First-principles data

When a shorted capacitor of tetragonal (P4mm) PbTiO3 (001) between Pt(001) electrodes (17 cation planes thick, ending in PbO, fcc Pt strained to fit the film, abrupt single-domain model, with Ca in place of all the outermost cations at its top interface, polarized toward the top interface) is calculated with RPBE on r²SCAN+rVV10 geometries (remark: not checked against measurements; carriers spilled into the film in r2SCAN+rVV10, so barriers and fields reflect a pinned band edge, not the interface), the out-of-plane electric field in the film (negative if it opposes the polarization) is -3.9 MV/cm.
When a shorted ZrO2-based FeCAP (Pca21 phase, (111) orientation) with VN(111) electrodes terminated by nitrogen (monodomain film of 6 cation layers, rocksalt VN electrodes strained to the film lattice, sharp interfaces, P relative to cubic fluorite) is calculated with RPBE on r²SCAN+rVV10 geometries (remark: not checked against measurements; the electrode is strained by up to 6.5%; an electrode reconstructed), the out-of-plane electric field in the film (negative if it opposes the polarization) is 2.3 MV/cm.
When a zero-bias junction of FE HfO2(001) (Pca2_1) with W-terminated WN(0001) on both sides (tFE = 8 cation layers, WN (NiAs type) strained to the FE, abrupt interfaces, single domain, P referenced to Fm-3m fluorite) is calculated with LDA on r²SCAN+rVV10 geometries (remark: not checked against measurements; the electrode is strained by up to 6.7%), the out-of-plane electric field in the film (negative if it opposes the polarization) is 2.2 MV/cm.
When the Co(0001)/w-AlN(0001)/Co(0001) junction in short circuit (8 cation planes thick, hcp Co strained to fit the film, abrupt single-domain model) is calculated with LDA on r²SCAN+rVV10 geometries (remark: not checked against measurements; an electrode reconstructed), the out-of-plane electric field in the film (negative if it opposes the polarization) is 0.4 MV/cm.
When a short-circuited Rh(001)/KNbO3(001)/Rh(001) capacitor with a tetragonal P4mm film (17 cation planes thick, ending in NbO2, fcc Rh strained to fit the film, abrupt single-domain model) is calculated with PBEsol on r²SCAN+rVV10 geometries (remark: not checked against measurements; sensitive to the k-mesh; carriers spilled into the film in r2SCAN+rVV10, so barriers and fields reflect a pinned band edge, not the interface), the out-of-plane electric field in the film (negative if it opposes the polarization) is -1.7 MV/cm.
When a shorted FeCAP made of (001)-oriented Pca21 HfO2 and Au(111) electrodes (8 cation monolayers, single-domain state, abrupt contacts to face-centred cubic Au strained onto the film, P defined relative to centrosymmetric cubic fluorite) is calculated with RPBE on r²SCAN+rVV10 geometries (remark: not checked against measurements; an electrode reconstructed), the out-of-plane electric field in the film (negative if it opposes the polarization) is 0.0 MV/cm.
When a shorted capacitor of polar (Pca21) Hf0.5Zr0.5O2 (111) between Ru(0001) electrodes (6 cation planes thick, ordered alloy, at +2% biaxial strain, hcp Ru strained to fit the film, abrupt single-domain model, polarization counted from cubic fluorite) is calculated with PBEsol on r²SCAN+rVV10 geometries (remark: not checked against measurements), the out-of-plane electric field in the film (negative if it opposes the polarization) is 1.2 MV/cm.
When a slab of hexagonal wurtzite AlN(0001) in contact on both sides with the B-terminated surface of short-circuited ZrB2(0001) electrodes (8-cation-layer film, ZrB2 electrodes (AlB2 structure) strained to the film's lattice, monodomain, sharp interfaces) is calculated with RPBE on r²SCAN+rVV10 geometries (remark: not checked against measurements), the out-of-plane electric field in the film (negative if it opposes the polarization) is 7.7 MV/cm.
We ran RPBE on r²SCAN+rVV10 geometries on a shorted FeCAP made of (001)-oriented Pca21 Hf0.5Zr0.5O2 and Mo(110) electrodes (8-cation-layer monodomain film, cation-ordered, sharp interfaces, bcc Mo electrodes strained to the film lattice, 1/2 excess H per terminal cation at the top interface, P referenced to cubic fluorite and directed toward the top electrode) (remark: not checked against measurements) and found that its out-of-plane electric field in the film (negative if it opposes the polarization) is 0.6 MV/cm.
When a wurtzite Al0.67Sc0.33N(0001) capacitor with short-circuited Al(001) electrodes (8-cation-layer monodomain film, zigzag-chain ordering of the minority cation, abrupt interfaces, face-centered cubic aluminum strained to match) is calculated with RPBE on r²SCAN+rVV10 geometries (remark: not checked against measurements; an electrode reconstructed), the out-of-plane electric field in the film (negative if it opposes the polarization) is 3.3 MV/cm.
We ran PBEsol on r²SCAN+rVV10 geometries on a slab of hexagonal wurtzite AlN(0001) in contact on both sides with the B-terminated surface of short-circuited TiB2(0001) electrodes (8-cation-layer film, TiB2 electrodes (AlB2 structure) strained to the film's lattice, monodomain, sharp interfaces) (remark: not checked against measurements) and found that its out-of-plane electric field in the film (negative if it opposes the polarization) is 6.8 MV/cm.
We ran PBEsol on r²SCAN+rVV10 geometries on a short-circuited Al(001)/KNbO3(001)/Al(001) capacitor with a tetragonal P4mm film (17 cation planes thick, ending in KO, fcc Al strained to fit the film, abrupt single-domain model) (remark: not checked against measurements; an electrode reconstructed; sensitive to the k-mesh; carriers spilled into the film in r2SCAN+rVV10, so barriers and fields reflect a pinned band edge, not the interface) and found that its out-of-plane electric field in the film (negative if it opposes the polarization) is -0.7 MV/cm.
When a short-circuited Rh(001)/BaTiO3(001)/Rh(001) capacitor with a tetragonal P4mm film (17 cation planes thick, ending in TiO2, fcc Rh strained to fit the film, abrupt single-domain model) is calculated with r²SCAN+rVV10 (remark: not checked against measurements; carriers spilled into the film in r2SCAN+rVV10, so barriers and fields reflect a pinned band edge, not the interface), the out-of-plane electric field in the film (negative if it opposes the polarization) is -2.0 MV/cm.
We ran LDA on r²SCAN+rVV10 geometries on a short-circuited WSi2(110)/wurtzite AlN(0001)/WSi2(110) capacitor (8 cation planes thick, tetragonal WSi2 strained to fit the film, abrupt single-domain model) (remark: not checked against measurements; an electrode reconstructed) and found that its out-of-plane electric field in the film (negative if it opposes the polarization) is 1.7 MV/cm.
We ran TASK on r²SCAN+rVV10 geometries on a short-circuited metal-ferroelectric-metal capacitor of P4mm BaTiO3(001) with SrO-terminated SrIrO3(001) as the metal (tFE = 17 cation layers, TiO2-terminated, cubic perovskite SrIrO3 strained to the FE lattice, sharp interfaces, single domain) (remark: not checked against measurements) and found that its out-of-plane electric field in the film (negative if it opposes the polarization) is -2.2 MV/cm.
When a short-circuited TiN(001)/PbTiO3(001)/TiN(001) heterostructure with PbTiO3 in the tetragonal P4mm phase (17 cation planes thick, ending in PbO, rock-salt TiN strained to fit the film, abrupt single-domain model) is calculated with LDA on r²SCAN+rVV10 geometries (remark: not checked against measurements; the electrode is strained by up to 8.1%; carriers spilled into the film in r2SCAN+rVV10, so barriers and fields reflect a pinned band edge, not the interface), the out-of-plane electric field in the film (negative if it opposes the polarization) is 0.1 MV/cm.
We ran r²SCAN+rVV10 on a short-circuited Pt(001)/KNbO3(001)/Pt(001) capacitor with a tetragonal P4mm film (17 cation planes thick, ending in NbO2, fcc Pt strained to fit the film, abrupt single-domain model) (remark: not checked against measurements; sensitive to the k-mesh; carriers spilled into the film in r2SCAN+rVV10, so barriers and fields reflect a pinned band edge, not the interface) and found that its out-of-plane electric field in the film (negative if it opposes the polarization) is -1.6 MV/cm.
We ran r²SCAN+rVV10 on a shorted ferroelectric capacitor with P4mm KNbO3(001) meeting the terminal Co plane of CoAl(001) at both interfaces (film: 17 cation layers, termination: KO, electrodes: CoAl (CsCl prototype) strained to the film, model: abrupt single-domain) (remark: not checked against measurements; sensitive to spin; carriers spilled into the film in r2SCAN+rVV10, so barriers and fields reflect a pinned band edge, not the interface) and found that its out-of-plane electric field in the film (negative if it opposes the polarization) is -2.4 MV/cm.
We ran r²SCAN+rVV10 on a short-circuited VN(001)/KNbO3(001)/VN(001) heterostructure with KNbO3 in the tetragonal P4mm phase (17 cation planes thick, ending in KO, rock-salt VN strained to fit the film, abrupt single-domain model, polarity named as it started) (remark: not checked against measurements; the film lost most of its polarization as it relaxed; carriers spilled into the film in r2SCAN+rVV10, so barriers and fields reflect a pinned band edge, not the interface; rough, as the potential in the film isn't linear) and found that its out-of-plane electric field in the film (negative if it opposes the polarization) is -0.1 MV/cm.
When a shorted capacitor of tetragonal (P4mm) PbTiO3 (001) between RuO2-ended SrRuO3(001) electrodes (17 cation planes thick, ending in PbO, cubic perovskite SrRuO3 strained to fit the film, abrupt single-domain model, with Ba in place of all the outermost cations at its top interface, polarized away from the top interface) is calculated with RPBE on r²SCAN+rVV10 geometries (remark: not checked against measurements; sensitive to spin; a band edge is near the Fermi level in r2SCAN+rVV10, so carriers may spill into the film), the out-of-plane electric field in the film (negative if it opposes the polarization) is -4.1 MV/cm.
We ran TASK on r²SCAN+rVV10 geometries on a short-circuited Al(001)/PbTiO3(001)/Al(001) capacitor with a tetragonal P4mm film (17 cation planes thick, ending in TiO2, fcc Al strained to fit the film, abrupt single-domain model) (remark: not checked against measurements; sensitive to the k-mesh; carriers spilled into the film in r2SCAN+rVV10, so barriers and fields reflect a pinned band edge, not the interface) and found that its out-of-plane electric field in the film (negative if it opposes the polarization) is -0.4 MV/cm.
We ran LDA on r²SCAN+rVV10 geometries on a shorted FeCAP made of (001)-oriented Pca21 Hf0.5Zr0.5O2 and W(110) electrodes (8 cation planes thick, ordered alloy, bcc W strained to fit the film, abrupt single-domain model, polarization counted from cubic fluorite, with 1 O removed for each outermost cation at its top interface, polarized away from the top interface) (remark: not checked against measurements) and found that its out-of-plane electric field in the film (negative if it opposes the polarization) is 2.1 MV/cm.
We ran LDA on r²SCAN+rVV10 geometries on a shorted capacitor of wurtzite AlN (0001) between Mo(110) electrodes (12 cation planes thick, bcc Mo strained to fit the film, abrupt single-domain model) (remark: not checked against measurements) and found that its out-of-plane electric field in the film (negative if it opposes the polarization) is 2.1 MV/cm.
When a shorted capacitor of polar (Pca21) Hf0.5Zr0.5O2 (001) between Cu(001) electrodes (8 cation planes thick, ordered alloy, fcc Cu strained to fit the film, abrupt single-domain model, polarization counted from cubic fluorite) is calculated with r²SCAN+rVV10 (remark: not checked against measurements), the out-of-plane electric field in the film (negative if it opposes the polarization) is 0.4 MV/cm.
We ran LDA on r²SCAN+rVV10 geometries on a short-circuited metal-ferroelectric-metal capacitor of P4mm BaTiO3(001) with SrO-terminated SrRuO3(001) as the metal (17 cation planes thick, ending in TiO2, cubic perovskite SrRuO3 strained to fit the film, abrupt single-domain model, with Zr in place of all the outermost cations at its top interface, polarized toward the top interface) (remark: not checked against measurements) and found that its out-of-plane electric field in the film (negative if it opposes the polarization) is -1.7 MV/cm.
We ran PBEsol on r²SCAN+rVV10 geometries on a shorted ferroelectric capacitor of (001)-oriented ZrO2 (space group Pca2_1) with VO2-terminated SrVO3(001) electrodes (8 cation planes thick, cubic perovskite SrVO3 strained to fit the film, abrupt single-domain model, polarization counted from cubic fluorite) (remark: not checked against measurements; the electrode is strained by up to 6.3%; an electrode reconstructed; sensitive to spin) and found that its out-of-plane electric field in the film (negative if it opposes the polarization) is 6.1 MV/cm.
When the Ru(0001)/w-GaN(0001)/Ru(0001) junction in short circuit (8 cation planes thick, hcp Ru strained to fit the film, abrupt single-domain model) is calculated with LDA on r²SCAN+rVV10 geometries (remark: not checked against measurements), the out-of-plane electric field in the film (negative if it opposes the polarization) is 2.9 MV/cm.
We ran TASK on r²SCAN+rVV10 geometries on a zero-bias junction of FE HfO2(001) (Pca2_1) with B-terminated TiB2(0001) on both sides (tFE = 8 cation layers, TiB2 (AlB2 type) strained to the FE, abrupt interfaces, single domain, P referenced to Fm-3m fluorite) (remark: not checked against measurements) and found that its out-of-plane electric field in the film (negative if it opposes the polarization) is 3.4 MV/cm.
We ran LDA on r²SCAN+rVV10 geometries on the Co(0001)/w-GaN(0001)/Co(0001) junction in short circuit (8 cation planes thick, hcp Co strained to fit the film, abrupt single-domain model) (remark: not checked against measurements; an electrode reconstructed) and found that its out-of-plane electric field in the film (negative if it opposes the polarization) is 2.3 MV/cm.
We ran LDA on r²SCAN+rVV10 geometries on a shorted FeCAP made of (001)-oriented Pca21 HfO2 and Cu(111) electrodes (8 cation monolayers, single-domain state, abrupt contacts to face-centred cubic Cu strained onto the film, P defined relative to centrosymmetric cubic fluorite) (remark: not checked against measurements; the electrode is strained by up to 5.3%) and found that its out-of-plane electric field in the film (negative if it opposes the polarization) is 1.1 MV/cm.
We ran RPBE on r²SCAN+rVV10 geometries on a shorted FeCAP made of (001)-oriented Pca21 ZrO2 and Pd(111) electrodes (8 cation monolayers, single-domain state, abrupt contacts to face-centred cubic Pd strained onto the film, P defined relative to centrosymmetric cubic fluorite) (remark: not checked against measurements; the electrode is strained by up to 5.9%) and found that its out-of-plane electric field in the film (negative if it opposes the polarization) is 1.7 MV/cm.
We ran PBEsol on r²SCAN+rVV10 geometries on a shorted capacitor of polar (Pca21) Hf0.5Zr0.5O2 (001) between Ti-ended TiN(111) electrodes (8 cation planes thick, ordered alloy, rock-salt TiN strained to fit the film, abrupt single-domain model, polarization counted from cubic fluorite, with 1 O added for each outermost cation at its top interface, polarized away from the top interface) (remark: not checked against measurements; the film became distorted at an interface) and found that its out-of-plane electric field in the film (negative if it opposes the polarization) is -5.1 MV/cm.